hexagonal GaN, Be dopant on a Ga site next to an As dopant on a N site (Be_Ga–As_N), charge 0, spin 1/2, about Cs symmetry, nucleus: N with 1 Be at 1.73 Å and 3 Ga at 1.94 to 1.98 Å, 3.02 Å from the atom with the most spin
functional: HSE06
remark: the sign means little, as η is near 1
¹⁴N quadrupole coupling constant e²qQ/h: -0.83 MHz
nuclear quadrupole coupling asymmetry η: 0.90

GaInO4Zn (space group P2/m), Mn dopant on a Ga site (Mn_Ga), Ga and Zn ordered in rows, charge -1, spin 5/2, about Cs symmetry, nucleus: Ga with 5 O at 1.84 to 2.22 Å, 3.33 Å from the atom with the most spin, mean of 2 alike
functional: PBEsol on HSE06 geometries
net spin within the atom's Voronoi cell: 0.009 electrons

vacant O site near the boundary between non-crystalline HfO2 and non-crystalline SiO2 (model 2), 1.0 Å from interface 1 on the amorphous HfO2 side
functional: HSE06
remark: one site in one model; a lower structure may be missing; this method missed its lab check
Fermi level above the amorphous HfO2 VBM at which charge states +2 and +1 have equal formation energy: 3.80 eV

monoclinic Ga2O3, H interstitial defect next to a Ca dopant on a Ga site (H_i–Ca_Ga), charge 0, on the Ga site with 6 O at 1.94 to 2.07 Å, atom: Ca with 6 O at 2.15 to 2.32 Å, part of the defect
functional: r2SCAN
ground-state partial charge on calcium from Bader analysis: 1.57 e

bond scission of adsorbed CFO that gives CF* and O* on platinum (111)
functional: rev-vdW-DF2
remark: this method missed its lab check
reaction barrier measured from the adsorbed reactant: 2.26 eV

amorphous Ga-Zn oxide (Ga:Zn = 1:2), O atom (bonded to 2 Ga and 1 Zn; to 2 Ga and 2 Zn without the defect; 2.97 Å from the defect) at an O vacancy (charge 0; the missing O was bonded to 3 Ga and 1 Zn; nearest metals Ga at 1.6 Å, Ga at 1.7 Å, Ga at 2.1 Å, Zn at 2.4 Å and Ga at 3.1 Å)
functional: HSE06 on r2SCAN geometries
remark: such values missed their lab check; a learned potential made the glass
oxygen-17 quadrupolar coupling C_Q: 5.15 MHz

c-Si, substitutional Te next to substitutional B (Te_Si–B_Si), charge 0, spin 1/2, about Cs symmetry, nucleus: Te with 1 B at 2.40 Å and 3 Si at 2.64 to 2.66 Å, part of the defect, 2.66 Å from the atom with the most spin
functional: DD-PBE0 on HSE06 geometries
remark: the cell is far too small for this state; sensitive to the k-mesh
net spin within the atom's Voronoi cell: 0.019 electrons

H⁻ + Te(NiPr2)⁺ ion-pair channel of gas-phase TeH(NiPr2) under electron impact
functional: CCSD(T)//ωB97X-D3(BJ)
remark: not checked against measurements; a ground state's spin is unsure
Eth (thermochemical, 0 K): 8.79 eV